Computed values

compound & symmetry & theory & remark & energy of mixing from TaB2 and WB2 in the P6/mmm structure [meV/atom] \\
\hline
rhombohedral TaW₂B₆ & R3̄m & N12 & doubtful: the cell and its end members may not have kept one structure & -7.124 \\